DFT results

crystal & theory & energy change from the start [eV] \\
\hline
Si: the Si(001) surface with 1 As, 2 Cl and 2 H added, structure efc700 & PBEsol & -0.79 \\
SiO2: α-quartz with 2 N, 1 P and 1 H added, and 1 O and 1 Si removed, in charge state +1, structure fe668b & PBEsol & -2.94 \\
GaN: the GaN(10−10) surface with 2 N and 4 H added, structure 8ad14e & PBEsol & -0.57 \\
HfO2: polar orthorhombic HfO2 with 1 C, 1 Ti and 1 H added, and 1 Hf removed, in charge state +1, structure 9c1917 & PBEsol & 0.01 \\
Al2O3: α-Al2O3 with 1 C and 1 H added, and 1 Al and 2 O removed, in charge state +2, structure ec1aa0 & PBEsol & -1.53 \\
AlN: AlN with 3 N, 1 Sc and 1 Si added, and 2 Al removed, in charge state +1, structure 7dca50 & PBEsol & 0.17 \\
Ru: the Ru(0001) surface with 3 C and 1 O added, structure da8cc5 & r²SCAN & -0.65 \\
MoS2: monolayer MoS2 with 1 Ni and 3 O added, structure 9c5ba9 & r²SCAN & -4.80 \\
SiC: 4H-SiC with 2 C added, structure f4bc42 & PBEsol & -4.77 \\